We ran r2SCAN+U on cubic Sr₆UO₈ (Fm3̄m) and found that its conduction-band effective mass is 0.75 m0.

When trigonal K₃USi₂O₈ (P3̄m1) is calculated with r2SCAN+U, the Si 3p electron count per atom (filled states) is 0.9, the DOS-weighted average of E − E_VBM over occupied Si 3p states is -3.88 eV, the O 2p electron count per atom (filled states) is 5.0 and the DOS-weighted average of E − E_VBM over occupied O 2p states is -2.54 eV.